Simulation summary

formula & space group & case & method & result \\
\hline
MnVP$_{2}$ & Pmn2$_{1}$ & (010) slab, d$_{slab}$ = 10.6 Å & PET-OMat-S (machine-learned potential) & surface energy 2.39 J/m2 \\
ordered W$_{0.5}$Mo$_{0.5}$SeTe & P3m1 & - & r2SCAN+rVV10 & lattice constant a 3.414 Å; lattice constant c 27.37 Å \\